DFT results

crystal	case	method	remark	result
a free-standing (001) film of 6 cation layers cut from polar orthorhombic (Pca21) ZrO2	polar axis c, at +3% biaxial strain, with 1 × (OH⁻ added on the positive face and H⁺ added on the negative face) per 28 Å² cell	r2SCAN+rVV10	not checked against measurements	mean length of the bonds from OH to its 2 coordinating metal ions at the negative polar termination 2.22 Å; Bader charge averaged over OH species bonded to 2 cations at the surface with negative bound charge -0.69 e
vacuum-separated HfO2 (101) slab containing 5 cation planes and constructed from the tetragonal structure (space group P42/nmc)	indexed on a 3.6 × 3.6 × 5.2 Å cell, with 5 H2O taken up on each face per 45 Å² cell	r2SCAN+rVV10	not checked against measurements; it may have no barrier to the lower form; only metastable	⟨dM–OH⟩ for surface μ_2-OH 2.14 Å; average Bader charge on surface OH groups coordinated to 2 metal atoms -0.69 e; average QTAIM charge of surface H2O without cation coordination 0.00 e; average metal–H2O bond length of surface μ_1-H2O 2.26 Å; average Bader charge per surface H2O with 1 cation neighbor 0.01 e